First-principles data

Cd₅OS₄ (space group I4̄m2), hole-type charge carriers
functional: r²SCAN+SOC
remark: The undoped crystal's own electrons and holes change the coefficient by 10 μV/K or more up to 10¹⁸ per cm³ at 900 K, and the second set's often at heavier doping and lower temperature too. Those values hang on the gap, and on giving electrons and holes the same relaxation time. r2SCAN usually makes a gap too narrow. HSE06 gives these bands a gap of 1.72 eV
thermoelectric power (TEP) at 900 K with doping of 1e+18 per cubic centimetre: 724 μV K⁻¹
thermoelectric power (TEP) at 900 K with doping of 1e+19 per cubic centimetre: 566 μV K⁻¹
thermoelectric power (TEP) at 900 K with doping of 1e+20 per cubic centimetre: 369 μV K⁻¹
thermoelectric power (TEP) at 900 K with doping of 1e+21 per cubic centimetre: 181 μV K⁻¹

Ba₃Mg₂Cu₂Sb₄ (space group P3̄m1), hole-type charge carriers
functional: HSE06+SOC
thermoelectric power (TEP) at 900 K with doping of 1e+18 per cubic centimetre: 161 μV K⁻¹
thermoelectric power (TEP) at 900 K with doping of 1e+19 per cubic centimetre: 244 μV K⁻¹
thermoelectric power (TEP) at 900 K with doping of 1e+20 per cubic centimetre: 122 μV K⁻¹

KSn₂Cl₅ (space group I4/mcm), electrons in the conduction band
functional: HSE06+SOC
thermoelectric power (TEP) at 900 K with doping of 1e+18 per cubic centimetre: -691 μV K⁻¹
thermoelectric power (TEP) at 900 K with doping of 1e+19 per cubic centimetre: -493 μV K⁻¹
thermoelectric power (TEP) at 900 K with doping of 1e+20 per cubic centimetre: -301 μV K⁻¹
thermoelectric power (TEP) at 900 K with doping of 1e+21 per cubic centimetre: -143 μV K⁻¹

Cu2SnS3 (space group Cc), electrons
functional: HSE06+SOC
thermoelectric power (TEP) at 900 K with doping of 1e+18 per cubic centimetre: -257 μV K⁻¹
thermoelectric power (TEP) at 900 K with doping of 1e+19 per cubic centimetre: -213 μV K⁻¹
thermoelectric power (TEP) at 900 K with doping of 1e+20 per cubic centimetre: -106 μV K⁻¹

Heusler Ru₂TiSn, electrons in the conduction band
functional: r²SCAN+SOC
remark: The undoped crystal's own electrons and holes change the coefficient by 10 μV/K or more up to 10¹⁹ per cm³ at 300 K, up to 10²⁰ at 600 K and up to 10²¹ at 900 K, and the second set's often at heavier doping and lower temperature too. Those values, of which some even have their sign reversed, hang on the gap, and on giving electrons and holes the same relaxation time. HSE06 gives these bands a gap of 0.66 eV
thermoelectric power (TEP) at 900 K with doping of 1e+18 per cubic centimetre: 73 μV K⁻¹
thermoelectric power (TEP) at 900 K with doping of 1e+19 per cubic centimetre: 68 μV K⁻¹
thermoelectric power (TEP) at 900 K with doping of 1e+20 per cubic centimetre: 5 μV K⁻¹
thermoelectric power (TEP) at 900 K with doping of 1e+21 per cubic centimetre: -209 μV K⁻¹

WSb₂O₆ (space group P1̄), electrons in the conduction band
functional: HSE06+SOC
thermoelectric power (TEP) at 900 K with doping of 1e+18 per cubic centimetre: -620 μV K⁻¹
thermoelectric power (TEP) at 900 K with doping of 1e+19 per cubic centimetre: -421 μV K⁻¹
thermoelectric power (TEP) at 900 K with doping of 1e+20 per cubic centimetre: -223 μV K⁻¹
thermoelectric power (TEP) at 900 K with doping of 1e+21 per cubic centimetre: -46 μV K⁻¹

IO₂F (space group P2₁2₁2₁), electrons in the conduction band
functional: r²SCAN+SOC
thermoelectric power (TEP) at 900 K with doping of 1e+18 per cubic centimetre: -662 μV K⁻¹
thermoelectric power (TEP) at 900 K with doping of 1e+19 per cubic centimetre: -464 μV K⁻¹
thermoelectric power (TEP) at 900 K with doping of 1e+20 per cubic centimetre: -268 μV K⁻¹
thermoelectric power (TEP) at 900 K with doping of 1e+21 per cubic centimetre: -105 μV K⁻¹

Cs3Bi (space group Fm-3m), holes
functional: HSE06+SOC
thermoelectric power (TEP) at 900 K with doping of 1e+18 per cubic centimetre: -140 μV K⁻¹
thermoelectric power (TEP) at 900 K with doping of 1e+19 per cubic centimetre: 363 μV K⁻¹
thermoelectric power (TEP) at 900 K with doping of 1e+20 per cubic centimetre: 295 μV K⁻¹
thermoelectric power (TEP) at 900 K with doping of 1e+21 per cubic centimetre: 116 μV K⁻¹

orthorhombic BeSiN₂ (space group Pna2₁), electrons in the conduction band
functional: HSE06+SOC
thermoelectric power (TEP) at 900 K with doping of 1e+18 per cubic centimetre: -613 μV K⁻¹
thermoelectric power (TEP) at 900 K with doping of 1e+19 per cubic centimetre: -416 μV K⁻¹
thermoelectric power (TEP) at 900 K with doping of 1e+20 per cubic centimetre: -229 μV K⁻¹
thermoelectric power (TEP) at 900 K with doping of 1e+21 per cubic centimetre: -115 μV K⁻¹

ordered Cs₀.₅Li₀.₅Br (space group P4/nmm), electrons in the conduction band
functional: HSE06+SOC
thermoelectric power (TEP) at 900 K with doping of 1e+18 per cubic centimetre: -505 μV K⁻¹
thermoelectric power (TEP) at 900 K with doping of 1e+19 per cubic centimetre: -310 μV K⁻¹
thermoelectric power (TEP) at 900 K with doping of 1e+20 per cubic centimetre: -135 μV K⁻¹

Na3AlH6 (space group P21/c), electrons
functional: HSE06+SOC
thermoelectric power (TEP) at 900 K with doping of 1e+18 per cubic centimetre: -532 μV K⁻¹
thermoelectric power (TEP) at 900 K with doping of 1e+19 per cubic centimetre: -335 μV K⁻¹
thermoelectric power (TEP) at 900 K with doping of 1e+20 per cubic centimetre: -158 μV K⁻¹

BiIn₂S₄ (space group Imma), hole-type charge carriers
functional: r²SCAN+SOC
remark: The undoped crystal's own electrons and holes change the coefficient by 10 μV/K or more up to 10²¹ per cm³ at 300 K, up to 10²¹ at 600 K and up to 10²¹ at 900 K, and the second set's often at heavier doping and lower temperature too. Those values, of which some even have their sign reversed, hang on the overlap, and on giving electrons and holes the same relaxation time. r2SCAN can close a real gap. HSE06 gives these bands no gap
thermoelectric power (TEP) at 900 K with doping of 1e+18 per cubic centimetre: -9 μV K⁻¹
thermoelectric power (TEP) at 900 K with doping of 1e+19 per cubic centimetre: -9 μV K⁻¹
thermoelectric power (TEP) at 900 K with doping of 1e+20 per cubic centimetre: -10 μV K⁻¹
thermoelectric power (TEP) at 900 K with doping of 1e+21 per cubic centimetre: -16 μV K⁻¹

BiInTe₂ (space group R3m), hole-type charge carriers
functional: HSE06+SOC
thermoelectric power (TEP) at 900 K with doping of 1e+18 per cubic centimetre: 14 μV K⁻¹
thermoelectric power (TEP) at 900 K with doping of 1e+19 per cubic centimetre: 24 μV K⁻¹
thermoelectric power (TEP) at 900 K with doping of 1e+20 per cubic centimetre: 97 μV K⁻¹
thermoelectric power (TEP) at 900 K with doping of 1e+21 per cubic centimetre: 88 μV K⁻¹

La₄Te₃S₄ (space group C2/m), hole-type charge carriers
functional: HSE06+SOC
thermoelectric power (TEP) at 900 K with doping of 1e+18 per cubic centimetre: 722 μV K⁻¹
thermoelectric power (TEP) at 900 K with doping of 1e+19 per cubic centimetre: 524 μV K⁻¹
thermoelectric power (TEP) at 900 K with doping of 1e+20 per cubic centimetre: 326 μV K⁻¹
thermoelectric power (TEP) at 900 K with doping of 1e+21 per cubic centimetre: 128 μV K⁻¹

Y2CuInS4 (space group Cmcm), holes
functional: HSE06+SOC
thermoelectric power (TEP) at 900 K with doping of 1e+18 per cubic centimetre: 607 μV K⁻¹
thermoelectric power (TEP) at 900 K with doping of 1e+19 per cubic centimetre: 411 μV K⁻¹
thermoelectric power (TEP) at 900 K with doping of 1e+20 per cubic centimetre: 227 μV K⁻¹
thermoelectric power (TEP) at 900 K with doping of 1e+21 per cubic centimetre: 107 μV K⁻¹

Ba₃CaSn₂O₆ (space group P3̄m1), electrons in the conduction band
functional: r²SCAN+SOC
thermoelectric power (TEP) at 900 K with doping of 1e+18 per cubic centimetre: -716 μV K⁻¹
thermoelectric power (TEP) at 900 K with doping of 1e+19 per cubic centimetre: -518 μV K⁻¹
thermoelectric power (TEP) at 900 K with doping of 1e+20 per cubic centimetre: -325 μV K⁻¹
thermoelectric power (TEP) at 900 K with doping of 1e+21 per cubic centimetre: -158 μV K⁻¹

Cu₂SnSe₂S (space group Cmc2₁), hole-type charge carriers
functional: r²SCAN+SOC
remark: The undoped crystal's own electrons and holes change the coefficient by 10 μV/K or more up to 10¹⁹ per cm³ at 300 K, up to 10²⁰ at 600 K and up to 10²⁰ at 900 K, and the second set's often at heavier doping and lower temperature too. Those values, of which some even have their sign reversed, hang on the gap, and on giving electrons and holes the same relaxation time. r2SCAN usually makes a gap too narrow. HSE06 gives these bands a gap of 0.43 eV
thermoelectric power (TEP) at 900 K with doping of 1e+18 per cubic centimetre: -68 μV K⁻¹
thermoelectric power (TEP) at 900 K with doping of 1e+19 per cubic centimetre: -54 μV K⁻¹
thermoelectric power (TEP) at 900 K with doping of 1e+20 per cubic centimetre: 83 μV K⁻¹
thermoelectric power (TEP) at 900 K with doping of 1e+21 per cubic centimetre: 160 μV K⁻¹

Na₃BiO₄ (space group P2/c), hole-type charge carriers
functional: HSE06+SOC
thermoelectric power (TEP) at 900 K with doping of 1e+18 per cubic centimetre: 828 μV K⁻¹
thermoelectric power (TEP) at 900 K with doping of 1e+19 per cubic centimetre: 629 μV K⁻¹
thermoelectric power (TEP) at 900 K with doping of 1e+20 per cubic centimetre: 432 μV K⁻¹
thermoelectric power (TEP) at 900 K with doping of 1e+21 per cubic centimetre: 239 μV K⁻¹

orthorhombic perovskite CaTiO₃, electrons in the conduction band
functional: r²SCAN+SOC
thermoelectric power (TEP) at 900 K with doping of 1e+18 per cubic centimetre: -784 μV K⁻¹
thermoelectric power (TEP) at 900 K with doping of 1e+19 per cubic centimetre: -586 μV K⁻¹
thermoelectric power (TEP) at 900 K with doping of 1e+20 per cubic centimetre: -388 μV K⁻¹
thermoelectric power (TEP) at 900 K with doping of 1e+21 per cubic centimetre: -195 μV K⁻¹

PbFCl-type NdSeF, hole-type charge carriers
functional: HSE06
thermoelectric power (TEP) at 900 K with doping of 1e+18 per cubic centimetre: 674 μV K⁻¹
thermoelectric power (TEP) at 900 K with doping of 1e+19 per cubic centimetre: 476 μV K⁻¹
thermoelectric power (TEP) at 900 K with doping of 1e+20 per cubic centimetre: 280 μV K⁻¹
thermoelectric power (TEP) at 900 K with doping of 1e+21 per cubic centimetre: 108 μV K⁻¹

CaRu2As2 (space group I4/mmm), electrons
functional: HSE06+SOC
thermoelectric power (TEP) at 900 K with doping of 1e+18 per cubic centimetre: -2 μV K⁻¹
thermoelectric power (TEP) at 900 K with doping of 1e+19 per cubic centimetre: -2 μV K⁻¹
thermoelectric power (TEP) at 900 K with doping of 1e+20 per cubic centimetre: -2 μV K⁻¹
thermoelectric power (TEP) at 900 K with doping of 1e+21 per cubic centimetre: -2 μV K⁻¹

NASICON NaZr₂(PO₄)₃, electrons in the conduction band
functional: HSE06+SOC
remark: The electrons are so heavy that they may hop rather than move in bands, which the calculation assumes
thermoelectric power (TEP) at 900 K with doping of 1e+18 per cubic centimetre: -815 μV K⁻¹
thermoelectric power (TEP) at 900 K with doping of 1e+19 per cubic centimetre: -616 μV K⁻¹
thermoelectric power (TEP) at 900 K with doping of 1e+20 per cubic centimetre: -418 μV K⁻¹
thermoelectric power (TEP) at 900 K with doping of 1e+21 per cubic centimetre: -223 μV K⁻¹

hexagonal Pr(OH)₃, electrons in the conduction band
functional: r²SCAN+SOC
thermoelectric power (TEP) at 900 K with doping of 1e+18 per cubic centimetre: -571 μV K⁻¹
thermoelectric power (TEP) at 900 K with doping of 1e+19 per cubic centimetre: -374 μV K⁻¹
thermoelectric power (TEP) at 900 K with doping of 1e+20 per cubic centimetre: -187 μV K⁻¹
thermoelectric power (TEP) at 900 K with doping of 1e+21 per cubic centimetre: -54 μV K⁻¹

LiSrAl₃N₄ (space group P1̄), hole-type charge carriers
functional: r²SCAN+SOC
thermoelectric power (TEP) at 900 K with doping of 1e+18 per cubic centimetre: 719 μV K⁻¹
thermoelectric power (TEP) at 900 K with doping of 1e+19 per cubic centimetre: 521 μV K⁻¹
thermoelectric power (TEP) at 900 K with doping of 1e+20 per cubic centimetre: 324 μV K⁻¹
thermoelectric power (TEP) at 900 K with doping of 1e+21 per cubic centimetre: 142 μV K⁻¹

Hf₂TiPt₄Sb₄ (space group I4̄2m), electrons in the conduction band
functional: r²SCAN+SOC
remark: The undoped crystal's own electrons and holes change the coefficient by 10 μV/K or more up to 10¹⁸ per cm³ at 900 K, and the second set's often at heavier doping and lower temperature too. Those values hang on the gap, and on giving electrons and holes the same relaxation time. HSE06 gives these bands a gap of 1.19 eV
thermoelectric power (TEP) at 900 K with doping of 1e+18 per cubic centimetre: -344 μV K⁻¹
thermoelectric power (TEP) at 900 K with doping of 1e+19 per cubic centimetre: -490 μV K⁻¹
thermoelectric power (TEP) at 900 K with doping of 1e+20 per cubic centimetre: -316 μV K⁻¹
thermoelectric power (TEP) at 900 K with doping of 1e+21 per cubic centimetre: -179 μV K⁻¹

hexagonal Cu₃P, electrons in the conduction band
functional: r²SCAN+SOC
remark: The undoped crystal's own electrons and holes change the coefficient by 10 μV/K or more up to 10²⁰ per cm³ at 300 K, up to 10²¹ at 600 K and up to 10²¹ at 900 K, and the second set's often at heavier doping and lower temperature too. Those values, of which some even have their sign reversed, hang on the overlap, and on giving electrons and holes the same relaxation time. r2SCAN can close a real gap
thermoelectric power (TEP) at 900 K with doping of 1e+18 per cubic centimetre: 33 μV K⁻¹
thermoelectric power (TEP) at 900 K with doping of 1e+19 per cubic centimetre: 32 μV K⁻¹
thermoelectric power (TEP) at 900 K with doping of 1e+20 per cubic centimetre: 28 μV K⁻¹
thermoelectric power (TEP) at 900 K with doping of 1e+21 per cubic centimetre: -35 μV K⁻¹

Ba₃ZnO₄ (space group R3̄c), electrons in the conduction band
functional: r²SCAN+SOC
thermoelectric power (TEP) at 900 K with doping of 1e+18 per cubic centimetre: -684 μV K⁻¹
thermoelectric power (TEP) at 900 K with doping of 1e+19 per cubic centimetre: -485 μV K⁻¹
thermoelectric power (TEP) at 900 K with doping of 1e+20 per cubic centimetre: -289 μV K⁻¹
thermoelectric power (TEP) at 900 K with doping of 1e+21 per cubic centimetre: -106 μV K⁻¹

Mg4TeSe2S (space group P-4m2), holes
functional: HSE06+SOC
thermoelectric power (TEP) at 900 K with doping of 1e+18 per cubic centimetre: 736 μV K⁻¹
thermoelectric power (TEP) at 900 K with doping of 1e+19 per cubic centimetre: 538 μV K⁻¹
thermoelectric power (TEP) at 900 K with doping of 1e+20 per cubic centimetre: 339 μV K⁻¹
thermoelectric power (TEP) at 900 K with doping of 1e+21 per cubic centimetre: 135 μV K⁻¹

Sr₂RuH₆ (space group Fm3̄m), hole-type charge carriers
functional: r²SCAN+SOC
remark: The holes are so heavy that they may hop rather than move in bands, which the calculation assumes
thermoelectric power (TEP) at 900 K with doping of 1e+18 per cubic centimetre: 971 μV K⁻¹
thermoelectric power (TEP) at 900 K with doping of 1e+19 per cubic centimetre: 773 μV K⁻¹
thermoelectric power (TEP) at 900 K with doping of 1e+20 per cubic centimetre: 575 μV K⁻¹
thermoelectric power (TEP) at 900 K with doping of 1e+21 per cubic centimetre: 378 μV K⁻¹

β-Mg₂V₂O₇, hole-type charge carriers
functional: r²SCAN+SOC
remark: The holes are so heavy that they may hop rather than move in bands, which the calculation assumes
thermoelectric power (TEP) at 900 K with doping of 1e+18 per cubic centimetre: 854 μV K⁻¹
thermoelectric power (TEP) at 900 K with doping of 1e+19 per cubic centimetre: 656 μV K⁻¹
thermoelectric power (TEP) at 900 K with doping of 1e+20 per cubic centimetre: 458 μV K⁻¹
thermoelectric power (TEP) at 900 K with doping of 1e+21 per cubic centimetre: 260 μV K⁻¹

C₄H₁₂N₁₂Na₂O₆ (space group C2/m), hole-type charge carriers
functional: r²SCAN+SOC
remark: The holes are so heavy that they may hop rather than move in bands, which the calculation assumes
thermoelectric power (TEP) at 900 K with doping of 1e+18 per cubic centimetre: 742 μV K⁻¹
thermoelectric power (TEP) at 900 K with doping of 1e+19 per cubic centimetre: 543 μV K⁻¹
thermoelectric power (TEP) at 900 K with doping of 1e+20 per cubic centimetre: 344 μV K⁻¹
thermoelectric power (TEP) at 900 K with doping of 1e+21 per cubic centimetre: 134 μV K⁻¹

wurtzite SiC, hole-type charge carriers
functional: HSE06+SOC
thermoelectric power (TEP) at 900 K with doping of 1e+18 per cubic centimetre: 727 μV K⁻¹
thermoelectric power (TEP) at 900 K with doping of 1e+19 per cubic centimetre: 529 μV K⁻¹
thermoelectric power (TEP) at 900 K with doping of 1e+20 per cubic centimetre: 332 μV K⁻¹
thermoelectric power (TEP) at 900 K with doping of 1e+21 per cubic centimetre: 153 μV K⁻¹